DFT results

At the r2SCAN meta-GGA level, tetragonal Ni6AlAs (No. 123) shows a formation energy per atom of -0.29 eV atom⁻¹. At the r2SCAN meta-GGA level, monoclinic Sr2PbSnO6 (No. 14) shows a formation energy per atom of -2.20 eV atom⁻¹. According to r2SCAN meta-GGA, tetragonal YMg8Cu4 (No. 139) has a formation energy per atom of -0.08 eV atom⁻¹. According to r2SCAN meta-GGA, orthorhombic La2AgSn3 (No. 69) has a formation energy per atom of -0.68 eV atom⁻¹. At the r2SCAN+rVV10 level, SrEr2Se4 (Pnma) shows a formation energy per atom of -2.28 eV atom⁻¹. According to r2SCAN meta-GGA, orthorhombic HfAuB (No. 63) has a formation energy per atom of -0.76 eV atom⁻¹. At the r2SCAN meta-GGA level, tetragonal VRu3Ga2 (No. 123) shows a formation energy per atom of -0.44 eV atom⁻¹. According to r2SCAN meta-GGA, monoclinic TlPd2F8 (No. 15) has a formation energy per atom of -1.55 eV atom⁻¹. According to r2SCAN+rVV10, orthorhombic BiInSn2Te5 (No. 36) has a formation energy per atom of -0.28 eV atom⁻¹. At the r2SCAN meta-GGA level, hexagonal Mg6Ge2Si (No. 189) shows a formation energy per atom of -0.21 eV atom⁻¹. According to r2SCAN meta-GGA, tetragonal CaHfZrIr2 (No. 119) has a formation energy per atom of -0.80 eV atom⁻¹. At the r2SCAN+rVV10 level, trigonal BaZnOTe (No. 156) shows a formation energy per atom of -1.84 eV atom⁻¹. According to r2SCAN meta-GGA, trigonal Co4Ni7Cu (No. 164) has a formation energy per atom of 0.01 eV atom⁻¹. At the r2SCAN+rVV10 level, monoclinic MgAs2 (No. 14) shows a formation energy per atom of -0.37 eV atom⁻¹. At the r2SCAN meta-GGA level, rhombohedral Ti2Pd3Au3 (No. 155) shows a formation energy per atom of -0.46 eV atom⁻¹. At the r2SCAN meta-GGA level, W2Cu3Ga8 (I-43d) shows a formation energy per atom of -0.12 eV atom⁻¹. At the r2SCAN meta-GGA level, hexagonal Ba7Cu3 (No. 186) shows a formation energy per atom of 0.05 eV atom⁻¹. At the r2SCAN+rVV10 level, monoclinic K3Pr2HoS6 (No. 12) shows a formation energy per atom of -2.15 eV atom⁻¹. According to r2SCAN meta-GGA, La8CoCu2 (C2/m) has a formation energy per atom of -0.04 eV atom⁻¹. At the r2SCAN meta-GGA level, trigonal Rb3DyV2O8 (No. 164) shows a formation energy per atom of -2.80 eV atom⁻¹. According to r2SCAN meta-GGA, orthorhombic Ca2RhIrSi2 (No. 72) has a formation energy per atom of -0.89 eV atom⁻¹. At the r2SCAN meta-GGA level, tetragonal Mn4Pd5Zn (No. 123) shows a formation energy per atom of -0.56 eV atom⁻¹. According to r2SCAN meta-GGA, Sc2Ru12Si7 (P-6) has a formation energy per atom of -0.56 eV atom⁻¹. According to r2SCAN meta-GGA, Li3Sc3TiS8 (R-3m) has a formation energy per atom of -1.91 eV atom⁻¹. At the r2SCAN meta-GGA level, FeNiCu (Imm2) shows a formation energy per atom of 0.00 eV atom⁻¹. According to r2SCAN meta-GGA, tetragonal Ta2CrRu (No. 123) has a formation energy per atom of -0.29 eV atom⁻¹. According to r2SCAN+U, monoclinic RbPu2F8 (No. 12) has a formation energy per atom of -3.91 eV atom⁻¹. At the r2SCAN+rVV10 level, BaHgNpBr6 (P312) shows a formation energy per atom of -1.64 eV atom⁻¹. According to r2SCAN+U, monoclinic Y2V3O9 (No. 4) has a formation energy per atom of -3.00 eV atom⁻¹. At the r2SCAN meta-GGA level, Mg4In2Ga5 (P2/m) shows a formation energy per atom of -0.09 eV atom⁻¹. According to r2SCAN meta-GGA, Mg2ZnGa (P4/mmm) has a formation energy per atom of -0.09 eV atom⁻¹. According to r2SCAN meta-GGA, monoclinic Na2NbF7 (No. 15) has a formation energy per atom of -3.30 eV atom⁻¹.